| Formula | Case | Functional | Minimum Sn–C distance between central atom and ligand [angstrom] | Center-to-ligand d_max(Sn–C) [angstrom] | MeCp-Sn-MeCp angle [degrees] |
|---|---|---|---|---|---|
| gaseous Sn(MeCp)2 | name: bis(methylcyclopentadienyl)tin | ωB97X-D3(BJ) | 2.537 | 2.858 | 145 |